Computed values

With transition-state theory on r²SCAN+rVV10, we obtain for the reaction [C5H7O2]* + RuCp2 → C5H5* + [C5H7O2]Ru(C5H5) (RuCp2 = bis(cyclopentadienyl)ruthenium) at a full inhibitor layer of acetylacetone (enol) (bound by Hacac + NH2* → C5H7O2* + NH3; 3.4 per nm²) on amorphous Si3N4 with 4.3×10¹⁴ cm⁻² NH2 and 4.3×10¹⁴ cm⁻² NH (1.16 nm² supercell, gas pressure 10 Pa) (remark: not checked against measurements; from a constrained structure, not a true saddle; its edge-sharing tetrahedra may be unusually reactive; one patch of a glass that a learned potential made; the final products' energy is unknown; the slab has a lower form; with estimated vibrations) a log10 of net reaction events per site per second at 150 °C, disregarding competing reactions of -77.2, a log10 of net reaction events per site per second at 250 °C, disregarding competing reactions of -62.5 and a log10 of net reaction events per site per second at 350 °C, disregarding competing reactions of -52.6.